DFT results

| crystal | space group | case | measured | functional | result |
|---|---|---|---|---|---|
| Na3ReN3 | P21/c | compare: mixture | - | BEEF-vdW | formation energy calculated with the BEEF-vdW functional -0.344 eV atom⁻¹; σ(ΔE_f) over the BEEF-vdW ensemble 0.190 eV atom⁻¹; spread in the energy relative to the mixture of competing phases 22 meV/atom; ensemble probability of stability against decomposition into its competing phases 92 % |
| trigonal La2GdO3 | No. 164 | compare: mixture | - | BEEF-vdW | formation energy calculated with the BEEF-vdW functional -2.858 eV atom⁻¹; σ(ΔE_f) over the BEEF-vdW ensemble 0.282 eV atom⁻¹; spread in the energy relative to the mixture of competing phases 63 meV/atom; ensemble probability of stability against decomposition into its competing phases 22 % |
| hexagonal Zr2AlN | No. 194 | compare: mixture | - | BEEF-vdW | formation energy calculated with the BEEF-vdW functional -1.056 eV atom⁻¹; σ(ΔE_f) over the BEEF-vdW ensemble 0.131 eV atom⁻¹; spread in the energy relative to the mixture of competing phases 32 meV/atom; ensemble probability of stability against decomposition into its competing phases 11 % |
| rhombohedral Sc2BiSe | No. 166 | compare: mixture | - | BEEF-vdW | formation energy calculated with the BEEF-vdW functional -1.054 eV atom⁻¹; σ(ΔE_f) over the BEEF-vdW ensemble 0.204 eV atom⁻¹; spread in the energy relative to the mixture of competing phases 24 meV/atom; ensemble probability of stability against decomposition into its competing phases 1 % |
| tetragonal PrNiSb2 | No. 129 | compare: mixture | - | BEEF-vdW | formation energy calculated with the BEEF-vdW functional -0.700 eV atom⁻¹; σ(ΔE_f) over the BEEF-vdW ensemble 0.132 eV atom⁻¹; spread in the energy relative to the mixture of competing phases 46 meV/atom; ensemble probability of stability against decomposition into its competing phases 58 % |
| orthorhombic TbAuGa2 | No. 63 | compare: mixture | - | BEEF-vdW | formation energy calculated with the BEEF-vdW functional -0.614 eV atom⁻¹; σ(ΔE_f) over the BEEF-vdW ensemble 0.117 eV atom⁻¹; spread in the energy relative to the mixture of competing phases 13 meV/atom; ensemble probability of stability against decomposition into its competing phases 93 % |
| TaNbS4 | Pm | compare: mixture | - | BEEF-vdW | formation energy calculated with the BEEF-vdW functional -1.041 eV atom⁻¹; σ(ΔE_f) over the BEEF-vdW ensemble 0.106 eV atom⁻¹; spread in the energy relative to the mixture of competing phases 6 meV/atom; ensemble probability of stability against decomposition into its competing phases 71 % |
| orthorhombic BaRhSn4 | No. 63 | compare: mixture | - | BEEF-vdW | formation energy calculated with the BEEF-vdW functional -0.483 eV atom⁻¹; σ(ΔE_f) over the BEEF-vdW ensemble 0.093 eV atom⁻¹; spread in the energy relative to the mixture of competing phases 44 meV/atom; ensemble probability of stability against decomposition into its competing phases 57 % |
| monoclinic Co4Al13 | No. 12 | compare: elements | - | BEEF-vdW | formation energy calculated with the BEEF-vdW functional -0.364 eV atom⁻¹; σ(ΔE_f) over the BEEF-vdW ensemble 0.059 eV atom⁻¹ |
| rhombohedral Ba2BiNbO6 | No. 148 | compare: mixture | - | BEEF-vdW | formation energy calculated with the BEEF-vdW functional -2.519 eV atom⁻¹; σ(ΔE_f) over the BEEF-vdW ensemble 0.266 eV atom⁻¹; spread in the energy relative to the mixture of competing phases 28 meV/atom; ensemble probability of stability against decomposition into its competing phases 24 % |
| trigonal ScHf2N3 | No. 164 | compare: mixture | - | BEEF-vdW | formation energy calculated with the BEEF-vdW functional -1.745 eV atom⁻¹; σ(ΔE_f) over the BEEF-vdW ensemble 0.236 eV atom⁻¹; spread in the energy relative to the mixture of competing phases 4 meV/atom; ensemble probability of stability against decomposition into its competing phases 1 % |
| monoclinic ZrTi4N | No. 15 | compare: mixture | - | BEEF-vdW | formation energy calculated with the BEEF-vdW functional -0.581 eV atom⁻¹; σ(ΔE_f) over the BEEF-vdW ensemble 0.077 eV atom⁻¹; spread in the energy relative to the mixture of competing phases 11 meV/atom; ensemble probability of stability against decomposition into its competing phases 0.00 % |
| alpha-YC2 | - | compare: mixture | formation enthalpy -26 kcal/mol (298.15 K) | BEEF-vdW | formation energy calculated with the BEEF-vdW functional -0.271 eV atom⁻¹; σ(ΔE_f) over the BEEF-vdW ensemble 0.169 eV atom⁻¹; spread in the energy relative to the mixture of competing phases 42 meV/atom; ensemble probability of stability against decomposition into its competing phases 15 % |